DFT results

AgBiCu23As7S32 in P-42m, no. 111 by r2SCANh -> atomic volume 18 Å3/atom
Pt4Zn3Al in P4/mmm, no. 123 by r2SCAN -> shear modulus 76 GPa, Young's modulus 202 GPa
WTeSe in R3m by the study of doping limits (r2SCAN+rVV10, against HSE06's band edges) -> p-type dopability limit above the valence band edge -1.36 eV, n-type doping limit below the conduction band minimum -0.70 eV
Ti2TaNbC4 in I-4m2, no. 119 by PBEsol -> E_form -0.8 eV atom⁻¹
V6ReTc in I4/mmm by r2SCAN -> density 9.13 g/cm³, E_coh per atom 5.52 eV atom⁻¹, total density of states (TDOS) at EF 0.789 per eV per atom
(111) YSc3O6 surface in Ia-3, no. 206 by r2SCAN -> γ_surf 1.1 J m⁻²
PdSb32O47 in P1, no. 1 by the Bethe-Salpeter equation (on r2SCAN's bands) -> S1 exciton binding energy (BSE) 0.405 eV, exciton singlet–triplet splitting 676.3 meV
YTi7N8 in Fm-3m by r2SCAN -> atomic volume 10 Å3/atom
CaPbMg14Te16 in P-4m2, no. 115 by r2SCAN -> density 3.88 g/cm³, E_coh per atom 3.07 eV atom⁻¹
Cu24Ge7Te in Imm2, no. 44 by r2SCAN -> E_form 0.0 eV atom⁻¹
Ti3N2 in R-3c, no. 167 by r2SCAN -> atomic volume 11 Å3/atom
La7Nb16N32 in Pm, no. 6 by r2SCAN -> atomic volume 13 Å3/atom
CaTh(AsO4)(PO4) in I-4m2, no. 119 by r2SCAN -> theoretical band gap 5.2 eV
CuZn10Ga3Al4V6N24 in P1, no. 1 by r2SCAN -> density 5.16 g/cm³, energy above the lowest-energy combination of other phases 30 meV per atom, E_coh per atom 4.60 eV atom⁻¹
Li2SiN2 in I-42d by r2SCAN -> bulk elastic modulus 114 GPa
Ba9Sc2Si6O24 in R-3, no. 148 by HSE06 -> theoretical band gap 6.2 eV